First-principles data

In4O4SeTe (C2/m)
functional: DFT-PBE
volume per atom: 19.7 A^3/atom

CdNiO2 (R-3m)
functional: LDA (VWN)+U
largest single-site spin moment (m_max): 1.755 μB

KYHf2S6 (Amm2)
functional: DFT-PBEsol
lattice parameter along the a axis: 9.813 angstrom
b-axis lattice constant: 6.856 angstrom
unit-cell parameter c: 7.150 angstrom
ρ: 4.677 g/cm^3
average nearest-neighbor distance ⟨dNN⟩: 2.569 angstrom

SeTe (P4/mmm), -0.75% uniaxial strain parallel to [110]
functional: DFT-PBEsol
lowest zone-center optical phonon frequency (negative if imaginary): 88.79 1/cm